DFT results

DFT (r2SCAN) run on Al3CuPt2Zr3 [#189] finished: D(E_F) = 0.50 per eV per atom